DFT results

Formula  Space group  System  Functional  Remark  Result  expt.
TaWS4  P-6m2  -1.5% biaxial strain in the (0001) plane  LDA  -  electronic density of states near the Fermi level (within about 0.2 eV) 0.398 states/eV per atom  -
Pb2In  I4/mmm  -  PBEsol  -  electronic density of states near the Fermi level (within about 0.2 eV) 0.537 states/eV per atom; mean Fermi speed 11.93 10⁵ m/s  -
Fe4PtNi3  Cmmm  -  PBE  -  electronic density of states near the Fermi level (within about 0.2 eV) 0.626 states/eV per atom; spin polarization around the Fermi energy -46.07 %; largest on-site spin moment 2.718 μ_B  -
HfNbTiN3  Imm2  -  r²SCAN  -  electronic density of states near the Fermi level (within about 0.2 eV) 0.335 states/eV per atom  -
dhcp Co  P6_3/mmc  -  PW91  -  electronic density of states near the Fermi level (within about 0.2 eV) 0.883 states/eV per atom; mean Fermi speed 3.289 10⁵ m/s; spin polarization around the Fermi energy -64.65 %; largest on-site spin moment 1.673 μ_B  Co (phase not stated): ordered moment 1.71 μB (for Co, net of 3d and 4s parts, neutron diffraction)
AuCu3Sn4  P2/m  -  r²SCAN  -  electronic density of states near the Fermi level (within about 0.2 eV) 0.300 states/eV per atom  -
WMo3N4  C2/m  under biaxial strain of +1.2% in the (100) plane  r²SCAN  -  electronic density of states near the Fermi level (within about 0.2 eV) 0.402 states/eV per atom; strain energy per atom 5.589 meV per atom; direction-averaged in-plane stress σip (positive for tension) 7.545 GPa  -
TiNiAl4  Amm2  -  r²SCAN+rVV10  -  electronic density of states near the Fermi level (within about 0.2 eV) 0.496 states/eV per atom  -
body-centered cubic Zr  -  -  PBEsol  -  electronic density of states near the Fermi level (within about 0.2 eV) 1.839 states/eV per atom; mean Fermi speed 3.989 10⁵ m/s  -
GaAlNAs  P-6m2  -  revTPSS  doubtful  electronic density of states near the Fermi level (within about 0.2 eV) 0.037 states/eV per atom  -
cubic perovskite PbGeO3  -  -  MS2  doubtful  electronic density of states near the Fermi level (within about 0.2 eV) 0.025 states/eV per atom  -
TaWCSi  C2/m  under biaxial strain of +1.2% in the (001) plane  SCAN  -  electronic density of states near the Fermi level (within about 0.2 eV) 0.354 states/eV per atom; strain energy per atom 5.607 meV per atom; direction-averaged in-plane stress σip (positive for tension) 6.008 GPa  -
TaOS  Cmmm  -  LDA  -  electronic density of states near the Fermi level (within about 0.2 eV) 0.524 states/eV per atom  -
V2RuFe  P4/mmm  under biaxial strain of -0.8% in the (100) plane  PBE  -  electronic density of states near the Fermi level (within about 0.2 eV) 1.195 states/eV per atom; spin polarization around the Fermi energy 43.22 %; largest on-site spin moment 1.337 μ_B  -
SnSi3CGe3  Pmm2  under biaxial strain of -3.6% in the (001) plane  LDA  -  electronic density of states near the Fermi level (within about 0.2 eV) 0.165 states/eV per atom  -
CoNi2Ge6  I4/mmm  -  PBEsol  -  electronic density of states near the Fermi level (within about 0.2 eV) 0.333 states/eV per atom  -
NbW3S8  -  2D sheet, uniaxial strain of -2.4% parallel to the shortest primitive vector  GFN1-xTB (tight binding)  -  electronic density of states near the Fermi level (within about 0.2 eV) 0.517 states/eV per atom; strain energy per atom 5.493 meV per atom; σ2D (uniaxial, tensile positive) -2.463 N/m  -
MgPd3  Cmmm  -1.2% uniaxial strain along [001]  PBE  doubtful: the average over energy may be far from the value at the Fermi level itself, and can even change the other way  electronic density of states near the Fermi level (within about 0.2 eV) 0.699 states/eV per atom; mean Fermi speed 4.148 10⁵ m/s  -
W3CrN4  P3m1  -  PBE  -  electronic density of states near the Fermi level (within about 0.2 eV) 0.535 states/eV per atom; spin polarization around the Fermi energy 8.63 %  -
TaNbN2  P3m1  -  r²SCAN  -  electronic density of states near the Fermi level (within about 0.2 eV) 0.234 states/eV per atom; mean Fermi speed 3.274 10⁵ m/s  -
LaMnCoGe2  I-4m2  -  PBE  not the ground state; doubtful  electronic density of states near the Fermi level (within about 0.2 eV) 0.815 states/eV per atom; spin polarization around the Fermi energy -16.39 %; largest on-site spin moment 2.715 μ_B  -
PbGeSi4  P3m1  -  PBE  doubtful  electronic density of states near the Fermi level (within about 0.2 eV) 0.123 states/eV per atom  -
NbAlB4  Pmmm  -  PBE  -  electronic density of states near the Fermi level (within about 0.2 eV) 0.223 states/eV per atom; isotropic shear modulus μ (Hill approximation) 144.1 GPa; E_Hill 360.4 GPa  -
IrNiCu2Al4  Pmmm  -  PBE  -  electronic density of states near the Fermi level (within about 0.2 eV) 0.336 states/eV per atom  -